Simulation summary

- Hf2AgSe4 [No. 194]: r2SCAN+rVV10 magnetic moment 0.0 Bohr magnetons per atom